Calculated properties

| Compound | Symmetry | Method | Remark | Magnetic moment [μ_B/atom] |
|---|---|---|---|---|
| EuPt₄Ag | #216 | r²SCAN | the magnetic order is undecided | 1.14 |
| NaDyS2 | R-3m | r2SCAN+rVV10 | 4f moments left out | 0.00 |
| Cu₃Rh₄O₈ | #12 | r²SCAN | - | 0.07 |
| Sr3P2 | P-3m1 | r2SCANh | - | 0.00 |
| ZnGe(PO₄)₂ | #12 | HSE06 | - | 0.00 |
| La₃Ni₂B₁₄ | #139 | r²SCAN | - | 0.00 |
| La2Pd2Cd | P4/mbm | PBE | - | 0.00 |
| Sr₂NH | #166 | r²SCAN | - | 0.00 |
| perovskite MnVO₃ | #62 | r2SCAN+U | - | 0.00 |
| RhPd5Pt2 | I4/mmm | PBE | - | 0.00 |
| LiMoF₄ | #20 | r2SCAN+U | - | 0.00 |
| CsRbSnI6 | P4212 | r2SCAN+rVV10 | - | 0.00 |
| Ba₂BiNiO₆ | #166 | r2SCAN+U | - | 0.00 |
| MnPtZn | #194 | r²SCAN | - | 0.00 |
| Pb3Zn3V2TeO14 | P321 | r2SCAN+rVV10 | - | 0.00 |
| LiLa₂Sb₄ | #115 | r²SCAN | - | 0.00 |
| BeV₂O₄ | #14 | r2SCAN+U | - | 0.57 |
| KTaSe₃ | #160 | r²SCAN | - | 0.00 |
| HgAl₂O₄ | #82 | PBE | - | 0.00 |
| Li₇SbTe₂ | #139 | r2SCAN+rVV10 | - | 0.00 |
| Li₆Ni₁₃Si₆O₃₂ | #2 | r2SCAN+U | the magnetic order is undecided | 0.32 |
| RbLuHf2O6 | P-3m1 | r2SCAN+rVV10 | - | 0.00 |
| Mn2IrBe3 | P63/mmc | r²SCAN | - | 0.00 |
| CsCl₂F | #123 | r2SCAN+rVV10 | - | 0.00 |